Computed values

crystal; case; theory; remark; ideal coercive field from the steepest point of the switching energy profile, forward [MV/cm]; backward-switching intrinsic Ec, from the steepest gradient of the energy–polarization path [MV/cm]
wurtzite AlN co-doped with Mg (8.33% of cation sites) and V (4.17% of cation sites); zero stress, single Al42Mg4V2N48 SQS, homogeneous polarization switching via the nonpolar h-BN-like phase; r²SCAN; "the same calculation in r2SCAN+rVV10 missed its lab check; real films switch at far lower fields"; 26.5; 26.7
wurtzite AlN with In on 4.17% of the cation sites and La on 4.17% of the cation sites; stress-free, one quasi-random Al44In2La2N48 cell, uniform polarization reversal through the layered hexagonal structure; DFT-LDA; "the same calculation in r2SCAN+rVV10 missed its lab check; real films switch at far lower fields"; 29.8; 29.4